Calculated properties

When rhombohedral Al7Ag2Mg3 (#166) is calculated with DFT (r2SCAN) (remark: doubtful: the cell's symmetry or starting geometry may have kept it from a lower structure), the unit cell dimension a is 5.425 Å and the unit cell dimension c is 25.87 Å. We ran DFT (PBEsol) on GeSi7 (C2/m) and found that its unit cell dimension a is 6.693 Å, its length of lattice vector b is 3.862 Å and its unit cell dimension c is 25.30 Å. When an antimony substitutional on silicon (Sb_Si) (5-fold site) in orthorhombic Al4Ba2Si3Ge (#21) (on 1 of 9 sublattice sites) is calculated with DFT (r2SCAN), the unit cell dimension a is 6.681 Å, the length of lattice vector b is 6.788 Å, the unit cell dimension c is 10.05 Å, the average distance from the impurity site to the 5 nearest atoms is 2.891 Å and the ΔV/V (per-atom volumes) is 2.424 %. When a scandium substitutional on magnesium (Sc_Mg) (site 2 of 2) in clinoenstatite-type MgGeO3 (on 1 of 8 sublattice sites) is calculated with DFT (r2SCAN), the unit cell dimension a is 9.637 Å, the length of lattice vector b is 8.959 Å, the unit cell dimension c is 5.224 Å, the average distance from the impurity site to the 6 nearest atoms is 2.128 Å and the ΔV/V (per-atom volumes) is 2.102 %. When a sodium substitutional on calcium (Na_Ca) in tetragonal FeCaPN (#129) (on 1 of 8 sublattice sites) is calculated with DFT (r2SCAN), the unit cell dimension a is 3.638 Å, the unit cell dimension c is 8.052 Å, the average distance from the impurity site to the 5 nearest atoms is 2.584 Å and the ΔV/V (per-atom volumes) is 0.018 %. When a scandium substitutional on vanadium (Sc_V) in 1T-VS2 (on 1 of 9 sublattice sites) is calculated with r²SCAN+D3(BJ), the unit cell dimension a is 3.281 Å, the unit cell dimension c is 5.715 Å, the average distance from the impurity site to the 6 nearest atoms is 2.476 Å and the ΔV/V (per-atom volumes) is 2.396 %. When a (100) surface slab of Co2CaSi2 (slab thickness of about 10 Å) is calculated with DFT (PBEsol), the unit cell dimension a is 3.845 Å, the length of lattice vector b is 9.812 Å, the ⟨d_NN⟩ is 2.371 Å and the thickness between the outermost atoms is 7.904 Å. We ran r²SCAN+D3(BJ) on rhombohedral TaSe2 (#166) and found that its unit cell dimension a is 3.479 Å, its unit cell dimension c is 19.22 Å, its mass density is 8.381 g/cm3, its ⟨d_NN⟩ is 2.590 Å and its average interlayer spacing is 6.406 Å. Experimentally, it has a = 3.428, c = 19.1 Å (3R, phase reported at Ta excess x 0.03-0.25) and a density of 8.593 g/cm³ (CdCl2 type, powder, X-ray density). We ran DFT (r2SCAN) on cubic ZrCu3LiTe4 (#215) and found that its unit cell dimension a is 6.180 Å, its mass density is 5.623 g/cm3, its ⟨d_NN⟩ is 2.668 Å and its avg. distance from Zr to its 4 NNs is 2.700 Å. When a zinc substitutional on aluminum (Zn_Al) (next to 1 As and 3 P) in monoclinic Al5P2As2Sb (#8) (on 1 of 15 sublattice sites) is calculated with DFT (r2SCAN), the unit cell dimension a is 6.923 Å, the length of lattice vector b is 3.999 Å, the unit cell dimension c is 16.75 Å, the average distance from the impurity site to the 4 nearest atoms is 2.437 Å and the ΔV/V (per-atom volumes) is -0.548 %. When a phosphorus substitutional on selenium (P_Se) (site 2 of 2) in rhombohedral InScSe2 (#160) (on 1 of 14 sublattice sites) is calculated with DFT (r2SCAN), the unit cell dimension a is 3.895 Å, the unit cell dimension c is 23.32 Å, the average distance from the impurity site to the 3 nearest atoms is 2.675 Å and the ΔV/V (per-atom volumes) is -0.112 %. We ran DFT (r2SCAN) on a scandium substitutional on titanium (Sc_Ti) in cubic TiSnBa2O6 (#225) (on 1 of 4 sublattice sites) and found that its unit cell dimension a is 8.184 Å, its average distance from the impurity site to the 6 nearest atoms is 2.085 Å and its ΔV/V (per-atom volumes) is 1.943 %. When a lead substitutional on silver (Pb_Ag) in rhombohedral VAg3S3Se (#160) (on 1 of 12 sublattice sites) is calculated with hybrid DFT (HSE06), the unit cell dimension a is 8.741 Å, the unit cell dimension c is 10.68 Å, the average distance from the impurity site to the 4 nearest atoms is 2.793 Å and the ΔV/V (per-atom volumes) is 3.821 %. We ran DFT (r2SCAN) on a silver substitutional on rhodium (Ag_Rh) in tetragonal AuRhV3 (#107) (on 1 of 5 sublattice sites) and found that its unit cell dimension a is 3.033 Å, its unit cell dimension c is 15.56 Å, its average distance from the impurity site to the 13 nearest atoms is 2.853 Å and its ΔV/V (per-atom volumes) is 0.753 %. When a zirconium substitutional on titanium (Zr_Ti) in tetragonal NbTiPb2O6 (#123) (on 1 of 4 sublattice sites) is calculated with DFT (r2SCAN), the unit cell dimension a is 4.029 Å, the unit cell dimension c is 8.052 Å, the average distance from the impurity site to the 6 nearest atoms is 2.076 Å and the ΔV/V (per-atom volumes) is 2.063 %. When a titanium substitutional on scandium (Ti_Sc) in trigonal ScRbGeBr6 (#149) (on 1 of 6 sublattice sites) is calculated with DFT (r2SCAN), the unit cell dimension a is 7.069 Å, the unit cell dimension c is 7.600 Å, the average distance from the impurity site to the 6 nearest atoms is 2.598 Å and the ΔV/V (per-atom volumes) is -0.280 %.